Calculated properties

* Lu3CdO (lutetium cadmium oxide) (Pm-3m): r2SCAN meta-GGA theoretical E_g 0.00 eV
* BiCd2SbI4 (P2/m): r2SCAN+rVV10 bulk elastic modulus 19 GPa
* BaLa2MnTeS4 (I4/mcm): r2SCAN meta-GGA largest atom-resolved magnetic moment 4.06 μB, magnetization 0.00 T, min(E_non-FM) − E_FM -21 meV per magnetic atom
* TaO(AsO4) (C2): r2SCAN meta-GGA volume 12.4 A^3/atom
* AgBr2 (P4/nmm), (113) surface: r2SCAN+rVV10 E_vac − E_F 6.51 eV
* In2N (indium nitride) (P-3m1): r2SCAN meta-GGA theoretical density 6.76 g/cm³, energy relative to competing phases 184 meV atom⁻¹, crystal binding energy relative to isolated atoms 3.08 eV/atom, electronic DOS g(E_F) 0.21 per eV per atom
* NaCuO (I4/mmm): r2SCAN+U bulk elastic modulus 53 GPa
* KTmO2 (potassium thulium oxide) (P63/mmc), wavelength: 213, thickness: 1200, diameter: 40, bias: 3, gap: HSE06, bands: semilocal: AMSET (on r2SCAN's bands) electron drift mobility in the photodiode 45.2 cm² V⁻¹ s⁻¹, mobility μ_p of holes in the photodiode material 7.0 cm² V⁻¹ s⁻¹
* Cu12Al17 intermetallic (I-43m): r2SCAN meta-GGA formation enthalpy -0.10 eV/atom
* chalcopyrite CdSiAs2: r2SCAN+rVV10 theoretical E_g 1.15 eV; vs expt.: band gap = 1.6 eV (chalcopyrite, 298 K)
* Ta2SiO6 (P42/mnm), temperature: 300, grain: 20: r2SCAN meta-GGA c-axis lattice thermal conductivity at 300 K from the Boltzmann transport equation with r2SCAN 29.06 W/m-K
* chalcopyrite-type CuPN2: r2SCAN meta-GGA theoretical density 5.32 g/cm³, energy relative to competing phases 16 meV atom⁻¹, crystal binding energy relative to isolated atoms 4.48 eV/atom
* NaIrSe2 (sodium iridium selenide) (R-3m), (10-17) slab: r2SCAN+rVV10 specific surface energy 0.78 J/m2
* LaTe3S (P4/nmm): r2SCAN+rVV10 formation enthalpy -1.17 eV/atom
* MgHfN2 (R-3m): r2SCAN meta-GGA volume 11.2 A^3/atom
* Cs3AsS3 (P213): r2SCAN+rVV10 bulk elastic modulus 15 GPa